Ca2FeSbO6 in P21/c, Co substituting for Fe, 1 in 4 | PBEsol (remark: not the ground state) | substitutional energy: 1.47 eV
magnesium germanium arsenide (MgGeAs2) in I-42d, Mo on the Ge site, 1 in 8 | LDA (remark: doubtful: it includes the strain energy of another functional's geometry) | substitutional energy: 1.84 eV
Ti3SiC in Cmcm, Mn on the Ti site (14-fold site), 1 in 18 | PBEsol | substitutional energy: 1.25 eV
Pd3Se4 in P-1, Te on the Se site (5-fold site), 1 in 20 | PBEsol | substitutional energy: 0.05 eV
Y5Zn2Bi in I4/mcm, Li on the Zn site, 1 in 8 | PET-OMat-S (machine-learned potential) | substitutional energy: 1.22 eV
HHgOF in P2_12_12_1, Cd on the Hg site, 1 in 8 | PET-OMAD-S+D3(BJ) (machine-learned potential) | substitutional energy: -1.70 eV
silica (SiO2) in C2/m, Al on the Si site (site 2 of 3), 1 in 12 | HSE06 (remark: doubtful: it includes the strain energy of another functional's geometry) | substitutional energy: 3.40 eV
Ta3Nb5P8 in Cm, C substituting for P (site 4 of 8), 1 in 16 | r2SCAN | substitutional energy: 2.46 eV